First-principles data

monoclinic HfO2 (P21/c), Si on Hf's site next to W on Hf's site, in its lowest form at each charge by DFT-HSE06 (remark: the supercell may bias an open shell's anisotropy; not checked against measurements) => lowest eigenvalue of the elastic dipole tensor in charge state 0 (positive for lattice expansion) -19.7 eV, middle principal value of the elastic dipole tensor Pij at q = 0 (positive = expands the crystal) -1.8 eV, largest principal value of the elastic dipole tensor in charge state 0 (positive for lattice expansion) 1.6 eV
wurtzite aluminum nitride, complex formed by a Be-on-Al substitution and a Ca-on-Al substitution (Be_Al–Ca_Al), lowest-energy configuration for each charge state by DFT-HSE06 (remark: the pair may not be bound; not checked against measurements) => lowest principal value of the force dipole tensor at defect charge q = -2, Fermi level at the top of the valence band (positive when it dilates the crystal) -3.0 eV, intermediate principal value of the force dipole tensor (elastic dipole, positive for dilation of the crystal) in the -2 charge state, EF at the valence band top 20.6 eV, maximum eigenvalue of the elastic dipole tensor Pij for q = -2 and EF = E_VBM (positive = expansive) 20.6 eV